DFT results

| crystal | case | method | remark | result |
|---|---|---|---|---|
| hydroxylated (001) surface of monoclinic HfO2 with 7.6 bridging OH groups per nm² | Cl atom (in Cl4Ta; bonded to Ta; accepting an H bond from O) of the adsorbed product of the step O-H* + TaCl5 → O-TaCl4* + HCl, coverage 0.95 per nm² | r2SCAN ΔSCF on r2SCAN+rVV10 geometries | not checked against measurements; the product may have lower forms | Cl 2p3/2 binding energy shift relative to the average over inequivalent Cl atoms bonded to Ta in gas-phase TaCl5 -2.76 eV; initial-state part of the Cl 2p3/2 shift (relative to Cl bonded to Ta in gaseous TaCl5, the mean over its unlike such atoms) -1.81 eV; final-state (screening) part of the Cl 2p3/2 shift (relative to Cl bonded to Ta in gaseous TaCl5, the mean over its unlike such atoms) -0.95 eV |
| bare Ru(0001) | Cl atom (in ClIn; bonded to In) of reacted InCl3 (split into ClIn (on Ru) and 2 × Cl (on Ru)), coverage 0.99 per nm² | PBEsol ΔSCF on r2SCAN+rVV10 geometries | not checked against measurements; other products may be lower; a charge-transfer final state, so the main line may lie higher | Cl 2p3/2 binding energy plus the adsorbate-free surface's work function minus the 2p3/2 binding energy of Cl bonded to In in gaseous InCl3 -2.72 eV |